crystal & system & functional & remark & quadrupole coupling C_Q of ¹⁷O [MHz] \\
\hline
amorphous In-Ga oxide (In:Ga = 1:2) & O atom (bonded to 2 In and 2 Ga; 3.04 Å from the defect) at an O vacancy holding two H (charge +2; as one H on metal and a hydroxyl; the missing O was bonded to 3 Ga; nearest metals Ga at 1.8 Å, Ga at 2.3 Å, Ga at 2.7 Å, Ga at 3.0 Å and Ga at 3.0 Å) & HSE06 on r2SCAN geometries & such values missed their lab check; a learned potential made the glass & 3.96 \\
amorphous In-Zn oxide (In:Zn = 1:2) & O atom (bonded to 3 Zn; 3.24 Å from the defect) at interstitial H (charge -1; as H on metal; nearest metals Zn at 1.6 Å, Zn at 1.7 Å, Zn at 3.2 Å, Zn at 3.2 Å and Zn at 3.2 Å) & HSE06 on r2SCAN geometries & such values missed their lab check; a learned potential made the glass; usually not the lowest form at this charge & 4.60 \\
a-InGaO (In:Ga = 1:1) & O atom (bonded to 3 In at 2.04 to 2.07 Å), quenched sample no. 5, free of defects & HSE06 on r2SCAN geometries & such values missed their lab check; a learned potential made the glass & 4.77 \\
amorphous indium gallium zinc oxide with an atomic ratio of In:Ga:Zn = 3:2:1 & O atom (bonded to 1 In, 1 Ga and 1 Zn; 2.86 Å from the defect) at an O vacancy (charge 0; the missing O was bonded to 3 In; nearest metals In at 1.7 Å, In at 2.0 Å, In at 2.3 Å, Ga at 3.0 Å and Ga at 3.5 Å) & HSE06 on r2SCAN geometries & such values missed their lab check; a learned potential made the glass & 3.35 \\